First-principles data

compound & case & functional & remark & a-axis static dielectric constant & static permittivity ε$_{b}$ & static permittivity parallel to the c axis \\
\hline
Ruddlesden-Popper phase Ba$_{2}$HfO$_{4}$ & (001) epilayer, in-plane strain +2%, space group I4/mmm, Ruddlesden-Popper prototype axes a ≤ b, monodomain, strain clamped, T = 0 K & r²SCAN+rVV10 with its own Born charges and ε∞ & not checked against measurements; functionals give different space groups & 49.9 & 49.9 & 16.3 \\
CaSnO$_{3}$ (perovskite) & space group Pnma, unstressed, pseudo-cubic axes ordered a ≤ b ≤ c, fixed-strain monodomain response at 0 K & LDA & - & 23.5 & 14.3 & 14.3 \\
LaYO$_{3}$ (perovskite) & space group Pnma, unstressed, pseudo-cubic axes ordered a ≤ b ≤ c, fixed-strain monodomain response at 0 K & r²SCAN+rVV10 with its own Born charges and ε∞ & - & 29.3 & 29.3 & 53.8 \\
BaTiO$_{3}$ (perovskite) & stress-free R3m reference state, axes a$_{pc}$ ≤ b$_{pc}$ ≤ c$_{pc}$, monodomain at 0 K, fixed-strain boundary conditions & PBEsol & the same calculation in r2SCAN+rVV10 missed its lab check; the cell is polar, so this may be a frozen ferroelectric's response & 56.2 & 56.2 & 55.3 \\